| formula | symmetry | case | theory | remark | relative formation energy of C (most stable site = 0) under extreme Al-rich conditions, at which a native defect forms at no energy cost [eV] | relative formation energy of C (most stable site = 0) under extreme W-rich conditions, at which a native defect forms at no energy cost [eV] | E_f − E_f,min for C sites at mid-range chemical potentials [eV] |
|---|---|---|---|---|---|---|---|
| Al5W | P6_322 | nearest-neighbor C_i–V_Al pair, Al vacancy at the 6g site | DFT (PBEsol) | not checked against measurements | 1.18 | 0.69 | 0.93 |